First-principles data

[r2SCAN+SOC] monoclinic WTa₅C₆ (C2/m, No. 12): DOS near EF (about ±0.4 eV) = 0.345 states/eV per atom
[PBEsol] hexagonal MnY₆As₂ (P6̄2m, No. 189): formation energy = -0.64 eV atom⁻¹
[r2SCAN] L10 CoPt (P4/mmm), Mn substituting for Pt, 25% Mn: DOS near EF (about ±0.4 eV) = 0.581 states/eV per atom, spin polarization around the Fermi energy = -52.90 %, net μ_spin per cell = 13.3 μ_B, largest atomic spin magnetic moment = 3.930 μ_B
[rev-vdW-DF2] In6AlGaSe6S2 (P1): atomic volume = 27.8 Å³/atom
[r2SCAN+rVV10] tetragonal Ag₂KPSe₄(100) surface (I4̄2m, No. 121), 10.3 Å thick film: theoretical direct band gap = 1.249 eV
[HISS] monoclinic TaHfSb₂ (P2₁, No. 4): DOS near EF (about ±0.4 eV) = 0.355 states/eV per atom, ΔE_mix vs. P213 HfSb and P213 TaSb = -7.427 meV per atom
[r2SCAN] monoclinic CuNiLa₂Si₄ (C2, No. 5), Pb substitutional on Si (Pb_{Si}) (site 4 of 4), 1/16 substitution: DOS near EF (about ±0.4 eV) = 0.317 states/eV per atom
[optB86b-vdW] IrSn4, (100) film, about 13 Å thick (remark: doubtful): DOS near EF (about ±0.2 eV) = 0.552 states/eV per atom
[HSE06] rhombohedral TlAgO₂ (R3̄m, No. 166): formation energy = -0.40 eV atom⁻¹
[r2SCAN+rVV10+SOC] trigonal Al₆Cu₂NiPt (P3m1, No. 156), In substitutional on Al (In_{Al}) (site 6 of 6), 1/24 substitution: DOS near EF (about ±0.4 eV) = 0.186 states/eV per atom
[PBEsol] orthorhombic GaPd₂Ba(010) surface (Pmmn, No. 59), 13.9 Å thick film: theoretical energy gap = 0.00 eV
[PBEsol] tetragonal CoZrSi(100) surface (P4/nmm, No. 129), 9.3 Å thick film: work function Φ = 3.95 eV
[r2SCAN] monoclinic Sn₂AgSb₃ (Cc, No. 9), neutral Ag-on-Sn antisite (Ag_{Sn}) (site 2 of 2), supercell of 36 atoms: DOS near EF (about ±0.4 eV) = 0.270 states/eV per atom
[r2SCAN] triclinic Au₅Pd₄Sc(001) surface (P1̄, No. 2), 18.2 Å thick film: surface energy per unit area = 1.33 J/m^2
[PBEsol] pseudobrookite magnesium dititanate, Cu substitutional on Mg (Cu_{Mg}), 1/6 substitution: ΔE_sub = 5.31 eV
[HSE06] Ga5N2As2Sb (R3m), Ge substituting for As (site 1 of 2), 1 in 8 (remark: doubtful: it includes the strain energy of another functional's geometry): ΔE_sub = 1.28 eV